Pb8 Se3 Te5 (P4̄m2), neutral tellurium vacancy defect (VTe) (site 4 of 4), supercell of 32 atoms / r2SCAN meta-GGA / average nearest-neighbor outward relaxation at the defect site: -0.135 Å / largest displacement of a host atom: 0.214 Å